MAX-phase AlTi2N, +1.12% shear strain between [0001] and [11-20]
functional: r2SCAN meta-GGA
ρ(300 K): 18 μΩ-cm
experiment: unstrained AlTi2N (P63/mmc): resistivity = 25 μΩ cm (ceramic)

Al3PtCa (I4mm)
functional: DFT (PBEsol)
ρ(300 K): 13 μΩ-cm

NiRhMg4 (I422)
functional: DFT (PBEsol)
ρ(300 K): 7 μΩ-cm

AgLi2Y3 (P4/mmm)
functional: r2SCAN meta-GGA
ρ(300 K): 29 μΩ-cm